DFT results

formula & symmetry & system & theory & remark & result \\
\hline
a shorted capacitor of wurtzite Al0.67Sc0.33N (0001) between Mo(110) electrodes & - & 8 cation planes thick, ordered alloy with zigzag chains of the rarer cation, bcc Mo strained to fit the film, abrupt single-domain model, with 1/3 N added for each outermost cation at its top interface, polarized away from the top interface, planes counted from the interface that the polarization points away from & r2SCAN+rVV10 & not checked against measurements; an electrode reconstructed & out-of-plane component of the cation–anion relative polar displacement for cation layer 1 0.52 Å; out-of-plane component of the cation–anion relative polar displacement for cation layer 2 0.50 Å; out-of-plane component of the cation–anion relative polar displacement for cation layer 3 0.51 Å; out-of-plane component of the cation–anion relative polar displacement for cation layer 4 0.51 Å; out-of-plane component of the cation–anion relative polar displacement for cation layer 5 0.51 Å; out-of-plane component of the cation–anion relative polar displacement for cation layer 6 0.51 Å \\
Al3Sc & Pm-3m & L12 structure, in shear on (110) along [001], other stresses relaxed & PBEsol & not checked against measurements; in r2SCAN an instability sets in before the peak & engineering shear strain γ$_m$ corresponding to the stress maximum 36.8 % \\
unsupported ultrathin film of rutile-phase GeO$_2$ (P42/mnm) consisting of 6 cation planes parallel to (110) & - & 1 Si_Ge in a bare 2×1 cell of 36 Å², dopants in the innermost layers & r2SCAN+rVV10 & not checked against measurements & average effective coordination number of Si 6.0; average Si bond length 1.814 Å; mean net atomic charge of Si from Bader analysis 3.26 e; mean bond-vector change far from the dopant atoms 0.01 Å \\
elementary step Si$_3$H$_8$* → SiH$_3$SiHSiH$_3$* + H* on NiSi(111) (Ni/Si termination, Cl precoverage 6.9 nm⁻²) & - & periodic surface cell of 1.16 square nanometres & rev-vdW-DF2 & this method missed its lab check on clean surfaces' barriers; the layer rearranges into a higher form than its reference, and a lower one may exist; no saddle was found on the path & maximum energy along the proposed path relative to the separately adsorbed products 0.91 eV \\
the reaction H2O* + I* → HI* + OH* on Al-terminated D023-ZrAl3(110) & - & - & r2SCAN+rVV10//rev-vdW-DF2 & not checked against measurements & ΔE$_r$ (each adsorbed species calculated separately) 0.59 eV \\
dissociation of adsorbed CH$_3$CH$_2$OH to adsorbed CH$_2$CH$_2$OH and H on Mo(110) with 2.3 preadsorbed acetylacetonate ligands per nm² & - & 1.75 nm² cell, acac: acetylacetonate & optB88-vdW//rev-vdW-DF2 & the same calculation in rev-vdW-DF2 missed its lab check on clean surfaces' barriers; the layer has a lower arrangement that the search missed; the clean surface's cell may differ in width & ΔE$_{TS}$ relative to the clean surface (gas-phase reference for both) 0.18 eV \\
gas-phase protolysis SiH(N(CH3)2)(OCH3)2 + CH3OH → Si(N(CH3)2)(OCH3)3 + H2 & - & - & ωB97M-V//ωB97X-D3(BJ) & - & quantum tunnelling correction factor at 100 °C from the Eckart model for the highest transition state 2.4; quantum tunnelling correction factor at 200 °C from the Eckart model for the highest transition state 1.7; quantum tunnelling correction factor at 300 °C from the Eckart model for the highest transition state 1.4; quantum tunnelling correction factor at 400 °C from the Eckart model for the highest transition state 1.3 \\
a-In$_2$O$_3$:H_i & - & independent structural model 7 with 180 atoms & HISS + transition-state theory with r2SCAN prefactors & a learned potential made the glass; the activation energy is too high, to judge by measurements & log10 of the diffusion pre-exponential factor D$_0$ in cm²/s, charge state +1, 100 to 400 °C -2.2 \\
SiCl$_4$ adsorbed on a Co/Si-terminated CoSi(100) slab already carrying 1.3 iPr-amd per nm² & - & 1.56 nm² cell, iPr-amd: N,N'-diisopropylacetamidinate & r2SCAN+rVV10//rev-vdW-DF2 & the same calculation in rev-vdW-DF2 missed its lab check on clean surfaces; the slab's lower magnetic state isn't used & surface binding energy of the adsorbate, E$_b$ (negative if bound) -0.59 eV \\
c-BP & - & Ca-on-B substitution, chemical potentials referenced to the elemental phases & HSE06 & not converged with the cell's size; not checked against measurements & formation energy (charge +1, Fermi level at VBM) 5.08 eV \\
polar orthorhombic Hf$_{0.75}$Zr$_{0.25}$O$_2$ (space group 29) with cation-site Ga at 12.5% and compensating O vacancies on 3.12% of the O sublattice & - & zero external stress, random alloy modelled by one Hf$_{21}$Zr$_7$Ga$_4$O$_{62}$ SQS & HSE06 & not checked against measurements; the polar phase is strongly distorted & ⟨ε$_∞$⟩ 4.34 \\
β-Si$_3$N$_4$ & - & Ge-on-Si substitution adjacent to a H interstitial, spin state with total moment 0 μB for defect charge +1 and 1 μB for defect charge 0 & HSE06 & it has rearranged away from the named sites; one charge is never the lowest (negative U); such values missed their lab check & structural relaxation energy of the q = +1 state from the atomic positions of the q = 0 state 3.22 eV \\